DFT results

SiSe2 (space group I-42d); WC; theoretical energy band gap: 2.23 eV [measured: SiSe2 (phase not stated): band gap = 2.4 eV]
FeCu2Ga4 (space group I4/mmm, tetragonal); MACE-MPA-0 (machine-learned potential); V/N: 14.5 Å³/atom